{"formula": "Al₅Co(001) surface", "sg": "P2/m", "case": "13.0 Å thick layer", "xc": "DFT-PBE", "mean density of states in a window of roughly ±0.2 eV centred on EF [states/eV per atom]": 0.535}
{"formula": "potassium hexafluorogermanate", "sg": "P3̄", "case": "Fᵢ (q = 0) defect, periodic cell with 27 atoms", "xc": "DFT (LDA)", "total magnetic moment per cell [μB]": 1, "maximum atom-resolved spin moment [μB]": 0.589}